Computed values

DFT (r2SCAN) run on Sc2PdSi in Pmmn finished: surface energy of the lowest termination of the easiest face = 1.13 J/m²
VASP (PBEsol with hybrid band edges) run on CuBr:Li (N_Li = 10^20.5 cm⁻³, T_growth = 100 °C, anion share = 1) (remark: a lower limit) finished: log10 of the solubility per cm³ = 21.50
r²SCAN+rVV10 run on Cs2PdBr4 in I4/mmm finished: energy of formation = -1.4 eV per atom
DFT (r2SCAN) run on SmFe2B2 in Fddd finished: density = 7.35 g/cm³, energy above competing phases = 127 meV/atom, states at Fermi level = 0.48 per eV per atom
DFT (PBE) run on LaPt4In in F-43m, (110) face finished: surface energy = 1.1 J/m²
DFT (r2SCAN) run on LiY2O2N in P-3m1 finished: net moment = 0.0 μB per atom
DFT (r2SCAN) run on Tb5Al4C6H2 in R3m finished: energy of formation = -0.5 eV per atom
DFT (r2SCAN) run on B2 RuGa finished: net moment = 0.0 μB per atom
a learned potential, harmonic, on a structure that the potential relaxed and DFT didn't run on RbKNb2N4 in I-4 finished: lowest optical phonon at Γ (negative if imaginary) by a learned potential = 77 cm⁻¹, highest phonon at Γ without the LO shift by a learned potential = 1003 cm⁻¹, lowest phonon among the waves that double the cell (negative if imaginary) by a learned potential = -23 cm⁻¹, most imaginary phonon (negative, or 0 if there is none) by a learned potential = -23 cm⁻¹, top of the phonon spectrum by a learned potential = 1003 cm⁻¹
r²SCAN+rVV10 run on Cs2PdCl4 in I4/mmm, (101) surface finished: surface energy = 0.1 J/m²
DFT (PBEsol) run on Zn3(BO3)(PO4) in Cm finished: binding energy of a hydrogen-like donor = 83.49 meV, orbital radius of a hydrogen-like donor = 8.7 Å, static permittivity that screens a point charge = 10.3
DFT (r2SCAN) run on TlMgIO6 in P312 finished: calculated least direct gap = 1.26 eV
DFT (PBE) run on CaLuIr2 in Fm-3m finished: energy of formation = -0.5 eV per atom
HSE06 with charge correction, and PBE+U band edges corrected to HSE06 run on Mg in Al25Ga6In5N36 finished: level above the valence edge = 0.4679 eV, luminescence energy = 2.86 eV
DFT (r2SCAN) run on BaCaNi2Si2 in Pmc2_1, (010) face, no spin finished: surface energy = 0.6 J/m²
DFT (PBE) run on CsRuAs in P4/nmm, (001) face finished: surface energy = 0.1 J/m²